Simulation summary

1. HN(CH3)2 bound to the silicon-terminated (10-11) face of hexagonal-phase MoSi2: rev-vdW-DF2 nearest surface Si distance from adsorbate N 2.04 Å, maximum C-N bond length within the adsorbate 1.49 Å
2. β-Si3N4, C-O pair (C_Si–O_N), charge -1, C1 symmetry, local vibrational mode: the 2nd highest of 2, mainly a stretch of Si-C, in a phonon gap: DFT (r2SCAN) (remark: may lie within the host's longitudinal optical band) modal KE fraction (N neighbour, 1.51 Å from defect C) 0.18, kinetic energy distribution (KED) fraction for the C atom in the defect 0.17, fraction of the mode's kinetic energy on a nearby Si atom (larger contribution of 2 such atoms) 0.09, modal KE fraction (nearby Si, lower value of 2) 0.08, squared amplitude of the normalized mass-weighted eigenvector on a N atom close to the defect 0.08, modal KE fraction (N neighbour, 1.54 Å from defect C) 0.06
3. vacancy of Se beside a vacancy of Se across the layer in free-standing monolayer 2H-WSe2: hybrid DFT (HSE06) (remark: not checked against measurements) E^f[X^0] with μ_Se fixed at bulk elemental Se 5.35 eV, formation energy in charge state 0 with the chemical potentials at the W-rich limit 3.41 eV, formation energy in charge state 0 with the chemical potentials at the Se-rich limit 5.35 eV
4. clean Ru(0001), reaction CoCp(CO)2 → C7H4CoO2* + H* (by C-H scission; CoCp(CO)2 = dicarbonyl(cyclopentadienyl)cobalt) at a full inhibitor layer of butanethiol (bound by BuSH → C4H9S* + ½ H2; 5.7 per nm²), A = 1.57 nm² per cell: r2SCAN+rVV10 (remark: an unconfirmed saddle; the inhibitors move aside, over an unknown barrier) transition-state Bader charge of the reacting Ru atom 0.11 e, transition-state Bader charge of the reacting C atom -0.22 e, transition-state Bader charge of the reacting H atom 0.01 e
5. titanium silicide TiSi2 (Fddd), N hopping between interstitial positions, a shortest and c longest, highest-energy transition state for migration within the (001) plane, N with 3 Si and 2 Ti neighbors: DFT (r2SCAN) lower vibrational energy ħω of N perpendicular to the migration path (host atoms fixed) 60 meV, vibrational quantum of N for the higher of two modes orthogonal to the reaction coordinate (rigid host) 93 meV
6. breaking of the Zr-O bond in a cluster model of ZrO2, ZrF3-OZr(OH)3, on reaction with H3PO4 in the aqueous phase, 3 further explicit waters, etchant at 1 mol/L, a second alternative to the lowest path found, a path on which the metal first binds the new group: PBE0-D3(BJ)/SMD//B3LYP-D4 (remark: this method missed its lab check; the metal has fewer neighbors than in many solids, so may react far more easily than its film; the metal may hold too few waters; ωB97M-V's barriers on metals are below measured ones; forms with a further bridge, which can be much lower, were left out) Gibbs free energy barrier at 25 °C (largest rise from the reactants or any preceding minimum) 59.4 kJ mol⁻¹
7. Si-I, C-C pair (C_Si–C_i), charge 0, spin 1, about D2d symmetry, nucleus: C with 1 C at 1.42 Å and 2 Si at 1.90 Å, part of the defect and with the most spin, mean of 2 alike: hybrid DFT (HSE06) smallest-magnitude principal value of the ¹³C hyperfine tensor -2.10 MHz, ¹³C hyperfine principal value A_2 (intermediate in magnitude) -5.21 MHz, largest-magnitude principal value of the ¹³C hyperfine tensor 76.1 MHz, core spin-polarisation contribution to the ¹³C Fermi contact term -32.8 MHz
8. adsorbed Si(CH3)3(OC(CF3)(CHC(CF3)(O))) on iridium (111): r2SCAN+rVV10//rev-vdW-DF2 (remark: the same calculation in rev-vdW-DF2 missed its lab check) adsorption energy (negative values indicate binding) -2.81 eV, formation energy with respect to gaseous CH4, SiH4, H2O, HF and H2 7.90 eV
9. amorphous InGaZnO_x (In/Ga/Zn molar ratio 10/1/1), In atom (neighbours O at 2.10, 2.12, 2.18, 2.22, 2.28 and 2.43 Å; nearest metal Zn at 3.14 Å), quenched, defect-free, sample ID 3: r2SCAN ΔSCF (remark: not checked against measurements; a learned potential made the glass) In 3d BE shift vs. mean In BE of the defect-free film 0.02 eV
10. Cl at the Σ7 (321)[-111] symmetric tilt grain boundary in fcc Cu, one solute atom per 0.96 nm²: DFT-PBEsol (remark: only its sign in r2SCAN was checked against measurements) Rice-Wang strengthening energy per solute atom (positive = strengthening, negative = embrittling), solute in its most stable site on either fracture surface -2.88 eV
11. scission of surface-bound CH2CH into surface-bound CH2 and CH on the Al/Ir termination of IrAl(110): harmonic transition-state theory on rev-vdW-DF2 (remark: this method missed its lab check on barriers) log10 of the forward rate constant in s⁻¹ at 200 °C -1.3, log10 of the forward rate constant in s⁻¹ at 300 °C 1.2, log10 of the forward rate constant in s⁻¹ at 400 °C 3.0, log10 of the reverse rate constant in s⁻¹ at 300 °C, per site at unit coverages 6.6
12. gaseous dmp, name: 3-dimethylaminopropyl radical: ωB97M-V without VV10//ωB97X-D3(BJ) net dipole moment 0.82 D
13. non-crystalline InGaZnO4, O atom (neighbours Ga at 1.81 Å (which has 4 O), Ga at 1.82 Å (4 O), Zn at 1.96 Å (4 O)), quenched, defect-free, sample ID 3: HSE06 ΔSCF on r2SCAN geometries (remark: not checked against measurements; a learned potential made the glass) O 1s BE shift vs. mean O BE of the defect-free film 0.29 eV
14. amorphous InGaO_x (In/Ga = 1/5), Ga atom (bonded to 5 O; 3.05 Å from the defect) at an O vacancy holding two H (charge +2; as one H on metal and a hydroxyl; the missing O was bonded to 1 In and 3 Ga; nearest metals Ga at 1.9 Å, Ga at 2.2 Å, Ga at 2.3 Å, In at 2.5 Å and Ga at 3.6 Å): DFT (r2SCAN) (remark: not checked against measurements; a learned potential made the glass; without the cell's charged background, about 0.2 eV higher per unit of positive charge; with the core hole its sign may differ) ΔE_B(Ga 1s, initial state) with respect to the pristine-film Ga average 0.26 eV, initial-state Ga 1s core-level shift (CLS) from the same atom's binding energy in the pristine structure 0.05 eV
15. an O vacancy in amorphous In-Ga-Zn oxide (In:Ga:Zn = 1:3:2), 168-atom sample no. 6: HISS (remark: a learned potential made the glass; not checked against measurements) long-range diffusion barrier relative to the most stable site, q = +2 1.86 eV
16. glassy Al3O3N, reaction Al-O + H2O → Al-OH + H-O of one molecule with one Al-O bond, at one 1.84 Å bond picked as typical, with the attacked Al bonded to 3 O and 1 N, and the leaving O to 3 Al at angles of 112° and 141° to the bond, before the molecule comes: r2SCAN+rVV10 (remark: a learned potential made the glass) net Bader charge of the aluminum atom under attack 2.46 e, leaving O Bader charge -1.68 e